Calculated properties

Compound; Symmetry; Case; Theory; Remark; Result
silicon(IV) oxide; R-3, no. 148; Ga_Si, 16.7% Ga doping; DFT (LDA); -; "net spin magnetisation per cell 1 μB; highest spin moment of any atom 0.303 μB"
MnPt8; I4/mmm, no. 139; Mn_Pt[0] (next to 1 Mn and 11 Pt), 27-atom simulation cell, Pt-rich chemical potentials; MACE-MPA-0 (machine-learned potential); -; formation energy E_f 0.64 eV
Nb3In; P4/mmm; -; DFT-PBEsol; -; average DOS within approximately ±0.4 eV of the Fermi level 0.655 states/eV per atom
Pd6AuIn5; Immm; (001) surface, 13.6 Å film; DFT (r2SCAN); -; "average nearest-neighbor distance 2.769 Å; film thickness measured between the outermost atomic centers 11.92 Å; separation of the closest pair of atoms 2.709 Å"
A15 Nb3Si; Pm-3n; Ni substituting for Nb, 1 in 24; r2SCAN+rVV10; -; average DOS within approximately ±0.4 eV of the Fermi level 0.844 states/eV per atom
RbBS2; -; film with its surfaces parallel to the (11-20) planes, roughly 8 Å in thickness, outermost Rb sites occupied by K; DFT-PBEsol; -; "average nearest-neighbor distance 2.121 Å; thickness between the outermost atoms 6.911 Å; distance from a substituted site to the nearest host atom in the film 3.003 Å"
MgCdSTe; P3m1, no. 156; Sb_Te (site 1 of 3), substitution level 1/12; vdW-DF-cx; doubtful: the moment doesn't fit the electron count, so bands are partly filled on this k-mesh; "net spin magnetisation per cell 0.556 μB; highest spin moment of any atom 0.118 μB"
MnRh5Se8; I-4m2; neutral Rh vacancy (6-fold site), 28-atom cell; PBEsol+DMFT; -; "maximum PM-phase persistent d-shell moment 3.895 μB; highest instantaneous on-site magnetic moment of the d electrons 4.023 μB"
ZrTi2MoN2; P2/m; -; DFT (r2SCAN); -; "a 4.871 Å; b-axis length 3.037 Å; lattice parameter c 10.54 Å"
TiCrP8; C2, no. 5; -; DFT (r2SCAN); doubtful; "average distance d_avg from Cr to the 6 nearest atoms 2.391 Å; average distance d_avg from Ti to the 6 nearest atoms 2.458 Å"
Cu2ZnAlSe4; I-42m, no. 121; Cd_Al, substitution level 1/4; DFT-PBEsol; -; average DOS within approximately ±0.4 eV of the Fermi level 0.501 states/eV per atom
SrPtO3; Cmcm, no. 63; -; BEEF-vdW; doubtful: it includes the strain energy of another functional's geometry; formation energy from the elements -1.56 eV atom⁻¹